Within DFT (r2SCAN), Si_Hf point defect close to the interface of amorphous HfO$_{2}$ on amorphous In$_{3}$GaZn$_{2}$O$_{8}$ (distance to interface 1 = 2.5 Å, in a-HfO$_{2}$, O coordination number 8) (remark: one site in one model; a metastable level in HSE06; the glass itself may hold the carrier; involves a charge at which the stack's own anions bond to each other; the same calculation in HSE06 missed its lab check) is found to have a thermodynamic transition level ε(+2/+1) relative to the valence band maximum of amorphous In$_{3}$GaZn$_{2}$O$_{8}$ of 0.16 eV. near-interfacial O_i defect in an a-Al$_{2}$O$_{3}$/a-In$_{3}$GaZn$_{2}$O$_{8}$ stack (distance to interface 1 = 1.3 Å, in a-Al$_{2}$O$_{3}$, CN(O) = 2 at q = +2, CN(Al) = 3 at q = -2) was studied in hybrid DFT (HSE06) (remark: one site in one model; a metastable level; the defect moves or rebonds away from this site; its depth differs with its charge; this method missed its lab check), where its thermodynamic transition level ε(-1/-2) relative to the valence band maximum of amorphous In$_{3}$GaZn$_{2}$O$_{8}$ equals 1.36 eV, its depth of the (-1/-2) defect level below the conduction band edge of amorphous In$_{3}$GaZn$_{2}$O$_{8}$ equals 0.90 eV, its thermodynamic transition level ε(-1/-2) relative to the valence band maximum of amorphous Al$_{2}$O$_{3}$ equals 1.25 eV and its depth of the (-1/-2) defect level below the conduction band edge of amorphous Al$_{2}$O$_{3}$ equals 4.19 eV.